DFT results

## orthorhombic MgHg4SeTe4 (space group #44)
SCAN+rVV10 results
cell volume per atom: 32 A^3/atom

## hexagonal LaSH (space group #187)
DFT-LDA results
cell volume per atom: 17 A^3/atom

## rhombohedral Ga4AlN2As3 (space group #160), under biaxial strain of +0.5% in the (0001) plane
DFT (r2SCAN) results
unit cell dimension a: 3.712 Å
c: 45.38 Å
ρ: 5.140 g/cm³
mean nearest-neighbor separation: 2.149 Å
smallest first-neighbour distance of aluminum: 1.871 Å
longest Al bond length in the first coordination shell: 1.871 Å

## Ba2HgO2Br2 (space group C2/m)
SevenNet-l3i5+D3(BJ) (machine-learned potential) results
cell volume per atom: 27 A^3/atom

## TiRh2Cu (space group P4/mmm)
vdW-DF3-opt1 results
density of states within about 0.2 eV of the Fermi energy: 0.915 states/eV per atom
average Fermi velocity: 2.738 10⁵ m/s

## orthorhombic SrMgSi (space group #62)
DFT-LDA results
computed VBM–CBM gap: 0.0 eV

## rhombohedral ZnAlPSe (space group #160)
DFT-LDA results
remark: without LO-TO splitting
highest-frequency Γ mode without LO–TO splitting: 443 cm⁻¹

## monoclinic KBr2 (space group #12)
DFT (PBEsol) results
cell volume per atom: 41 A^3/atom

## cubic BaSrAgBi (space group #216)
MACE-MPA-0 (machine-learned potential) results
formation enthalpy: -0.6 eV atom⁻¹

## trigonal Ta2TiCo9 (space group #164), under biaxial strain of +3% in the (0001) plane, other dimensions fixed
EAM (force field) results
softest optical mode frequency at q = 0 (negative if unstable): 84.48 cm⁻¹

## quaternary Heusler VFeCoSi
RPA@PBEsol results
remark: doubtful: it includes the strain energy of another functional's geometry
formation enthalpy: -0.4 eV atom⁻¹

## monoclinic CaZrSi2O7 (space group #5)
DFT (PBEsol) results
softest optical mode frequency at q = 0 (negative if unstable): 82.76 cm⁻¹
average ε∞: 3.411
long-wavelength refractive index n∞ averaged over polarisation directions: 1.847
experiment: refractive index 1.736 (gittinsite, at 589 nm)

## rhombohedral Cs2Na2CdP2 (space group #166)
PET-MAD-S 1.6 (machine-learned potential) results
elastic constant C11: 26.99 GPa
elastic constant C12: 8.56 GPa
elastic constant C13: 12.06 GPa
elastic constant C33: 23.52 GPa
elastic constant C44: 1.02 GPa

## cubic Sc2RuCo (space group #225)
SOGGA11 results
cell volume per atom: 16 A^3/atom

## trigonal HfZr3Ge2N2 (space group #156), lattice parameters set to HfZr3Sn2N2 values
vdW-DF-cx results
density of states within about 0.2 eV of the Fermi energy: 0.421 states/eV per atom

## tetragonal Sc3Pd2Ni (space group #123)
MACE-MPA-0 (machine-learned potential) results
bulk modulus B: 104 GPa

## PbGe3Sn2S2Se4 (space group Amm2)
HLE17 results
harmonic average of the effective mass of holes over crystal directions: 0.212 m₀

## orthorhombic RbKAuAs (space group #38)
DFT (r2SCAN) results
electron effective mass: 0.34 m₀

## wurtzite InAs (space group P63mc), -1% uniaxial strain along [11-20]
DFT (PBEsol) results
softest optical mode frequency at q = 0 (negative if unstable): 37.86 cm⁻¹

## trigonal HfTa3C2N2 (space group #156)
DFT (PBEsol) results
bulk modulus B: 304 GPa

## Ag2In2Zr2Te3Se3 (space group Pm)
PET-MAD-S 1.6 (machine-learned potential) results
formation enthalpy: -0.7 eV atom⁻¹

## Zr5Hg (space group P4/mmm)
DFT (r2SCAN) results
remark: without LO-TO splitting
highest-frequency Γ mode without LO–TO splitting: 190 cm⁻¹

## trigonal CaMg5P4 (space group #164)
hybrid DFT (HSE06) results
softest optical mode frequency at q = 0 (negative if unstable): 88.20 cm⁻¹

## rhombohedral CsBrCl2 (cesium dichlorobromide) (space group #166)
DFT (r2SCAN) results
softest optical mode frequency at q = 0 (negative if unstable): 58.27 cm⁻¹
average ε∞: 3.159
long-wavelength refractive index n∞ averaged over polarisation directions: 1.778
birefringence (ne − no): 0.549

## rhombohedral La2PbSnO6 (space group #148)
DFT (PBEsol) results
elastic constant C13: 43.28 GPa
elastic constant C33: 116.2 GPa
elastic constant C44: 33.97 GPa
polycrystalline Poisson's ratio ν (Hill average): 0.308
polycrystalline longitudinal elastic wave velocity vl: 4.503 km/s
speed of sound (shear waves, polycrystal): 2.372 km/s

## tetragonal BeAg2SiSe4 (space group #82)
DFT (PBEsol) results
cell volume per atom: 22 A^3/atom

## tetragonal ErSi2 (erbium disilicide) (space group #141)
HISS results
remark: doubtful: it relaxed to a cell whose proportions differ from the given one's by over 8%
cell volume per atom: 20 A^3/atom

## tetragonal Sr2ScTaO6 (space group #123)
hybrid DFT (HSE06) results
formation enthalpy: -3.3 eV atom⁻¹

## tetragonal K2Sr2AsP (space group #115), lattice parameters set to K2Ba2AsP values
DFT (PBEsol) results
computed direct gap Eg,dir: 0.913 eV

## NaTl4Br3I2 (space group C2/m)
hybrid DFT (HSE06) results
electron effective mass: 0.49 m₀

## orthorhombic Pb3S2Se (space group #63)
r2SCAN+rVV10 results
cell volume per atom: 27 A^3/atom

## orthorhombic Si2Ge3C (space group #44), at a pressure of 5 GPa
SevenNet-0 (machine-learned potential) results
remark: doubtful: it relaxed to a cell whose proportions differ from the given one's by over 8%; without LO-TO splitting
highest-frequency Γ mode without LO–TO splitting: 622 cm⁻¹